At the r2SCAN+D3 level, W₂BiEuO₉ (space group Pnma, orthorhombic) shows a formation energy from the elements of -2.4 eV/atom.
According to B3LYP, skutterudite Ru₄PrP₁₂ has a formation energy from the elements of -0.7 eV/atom.